First-principles data

- amorphous InGaZnO4 of low density (5.24 g/cm³), Ga atom (bonded to 4 O; 2.82 Å from the defect) at an O vacancy holding one H (charge +1; as H on metal; the missing O was bonded to 1 In, 1 Ga and 1 Zn; nearest metals Zn at 1.8 Å, In at 2.0 Å, Ga at 2.8 Å, Zn at 3.0 Å and Zn at 3.3 Å): DFT-r2SCAN (remark: not checked against measurements; a learned potential made the glass; the structure isn't a minimum in HSE06; without the cell's charged background, about 0.2 eV higher per unit of positive charge; with the core hole its sign may differ) Ga 1s BE shift (initial state only) vs. mean Ga BE of the defect-free film 0.67 eV, change in the atom's initial-state Ga 1s binding energy on introducing the defect 0.57 eV
- amorphous Ga2O3, Ga atom (bonded to 4 O; 2.84 Å from the defect) at interstitial H (charge -1; as H on metal; nearest metals Ga at 1.6 Å, Ga at 2.1 Å, Ga at 2.8 Å, Ga at 2.8 Å and Ga at 3.5 Å): DFT-r2SCAN (remark: not checked against measurements; a learned potential made the glass; usually not the lowest form at this charge; without the cell's charged background, about 0.2 eV higher per unit of positive charge; with the core hole its sign may differ) Ga 1s BE shift (initial state only) vs. mean Ga BE of the defect-free film -0.14 eV, change in the atom's initial-state Ga 1s binding energy on introducing the defect -0.10 eV
- amorphous Ga-Zn mixed oxide with a molar Ga-to-Zn ratio of 1:2, Ga atom (bonded to 3 O and 1 H; to 4 O without the defect; 1.76 Å from the defect) at an O vacancy holding two H (charge +2; as one H on metal and a hydroxyl; the missing O was bonded to 2 Ga and 1 Zn; nearest metals Ga at 1.8 Å, Ga at 1.9 Å, Zn at 2.3 Å, Zn at 2.7 Å and Zn at 3.6 Å): DFT-r2SCAN (remark: not checked against measurements; a learned potential made the glass; without the cell's charged background, about 0.2 eV higher per unit of positive charge; with the core hole its sign may differ) Ga 1s BE shift (initial state only) vs. mean Ga BE of the defect-free film 0.95 eV, change in the atom's initial-state Ga 1s binding energy on introducing the defect 0.76 eV